According to r²SCAN+rVV10, Rb3Y2PuSe6 [C2/m] has a spacing between the uppermost valence band and the next one of like spin of 0.04 eV and an energy distance to the opposite-spin VBM of 0.96 eV.